According to r²SCAN, orthorhombic CoNi3Si8 (space group Pmmm) (ε_biax = -2% in the (001) plane) has a near-Fermi-level density of states (DOS, window half-width ≈ 0.4 eV) of 0.138 states/eV per atom, an energy relative to the unstrained structure of 12.24 meV/atom and a direction-averaged in-plane stress σ_ip (positive for tension) of -8.087 GPa.

At the r²SCAN level, trigonal TaWAl10 (space group P312) (uniaxial strain ε = +1.2% along [11-20]) (remark: doubtful) shows a near-Fermi-level density of states (DOS, window half-width ≈ 0.4 eV) of 0.268 states/eV per atom.

At the r²SCAN level, trigonal Ni2CuAl (space group P3m1) (in the unit cell of Ni2CuSn) shows a near-Fermi-level density of states (DOS, window half-width ≈ 0.4 eV) of 0.651 states/eV per atom.

At the GGA-PBEsol level, tetragonal ScMn4Al8 (space group I4/mmm) shows a near-Fermi-level density of states (DOS, window half-width ≈ 0.4 eV) of 0.670 states/eV per atom.

According to LDA, orthorhombic Ta7WCN5 (space group Amm2) has a near-Fermi-level density of states (DOS, window half-width ≈ 0.4 eV) of 0.373 states/eV per atom.

According to GGA-PBE, monoclinic SnGeSi (space group Cm) (+2.4% (100) biaxial strain, out-of-plane dimension fixed) has a near-Fermi-level density of states (DOS, window half-width ≈ 0.4 eV) of 0.140 states/eV per atom, an energy relative to the unstrained structure of 11.17 meV/atom and a direction-averaged in-plane stress σ_ip (positive for tension) of 2.805 GPa.

At the LDA level, orthorhombic TaTi3Si8 (space group Pmm2) shows a near-Fermi-level density of states (DOS, window half-width ≈ 0.4 eV) of 0.337 states/eV per atom.

At the GGA-PBE level, NbW2MoO8 (space group Cmmm) shows a near-Fermi-level density of states (DOS, window half-width ≈ 0.4 eV) of 0.400 states/eV per atom.

According to GGA-PBE, RbAgCuBr4 (space group P42/mmc) has a near-Fermi-level density of states (DOS, window half-width ≈ 0.4 eV) of 0.218 states/eV per atom.

According to GGA-PBE, NiGa2Te4 (space group P-42m) has a near-Fermi-level density of states (DOS, window half-width ≈ 0.4 eV) of 0.705 states/eV per atom.

At the r2SCAN+rVV10 level, monoclinic Hf2Ti5N7 (space group C2/m) (ordered, space group C2/m, 48% unlike pairs) shows a near-Fermi-level density of states (DOS, window half-width ≈ 0.4 eV) of 0.416 states/eV per atom.

According to GGA-PBE, TiWAlC (space group P-3m1) has a near-Fermi-level density of states (DOS, window half-width ≈ 0.4 eV) of 0.367 states/eV per atom.

At the GGA-PBE level, tetragonal CrFeGa2 (space group P4/mmm) (uniaxial strain ε = +1.6% along [110]) shows a near-Fermi-level density of states (DOS, window half-width ≈ 0.4 eV) of 0.732 states/eV per atom, a max. atomic spin moment m_s of 2.752 μB, an energy relative to the unstrained structure of 1.715 meV/atom and a uniaxial stress (+ tensile, − compressive) of 2.809 GPa.

At the rVV10 level, trigonal Ti3ReS7Te (space group P3m1) (in the unit cell of Mo3ReS7Te) shows a near-Fermi-level density of states (DOS, window half-width ≈ 0.4 eV) of 0.491 states/eV per atom.

According to LDA, trigonal WMoTa2S8 (space group P3m1) (at a pressure of 1 GPa) (remark: doubtful) has a near-Fermi-level density of states (DOS, window half-width ≈ 0.4 eV) of 0.321 states/eV per atom.

According to GGA-PBE, orthorhombic HfZrS3O (space group Amm2) has a near-Fermi-level density of states (DOS, window half-width ≈ 0.4 eV) of 0.065 states/eV per atom.